First-principles data

r2SCAN run on baddeleyite (zirconia), interstitial zirconium, q = +4 finished: Bader charge of Zr (one atom 0.0 Å from the defect's centre) = 2.44 e, Bader charge of O (mean over 2 atoms 2.0 Å from the defect's centre) = -1.30 e, Bader charge of O (mean over 2 atoms 2.1 Å from the defect's centre) = -1.33 e, Bader charge of O (one atom 2.2 Å from the defect's centre) = -1.34 e, Bader charge of O (one atom 2.4 Å from the defect's centre) = -1.37 e, Bader charge of O (one atom 2.5 Å from the defect's centre) = -1.37 e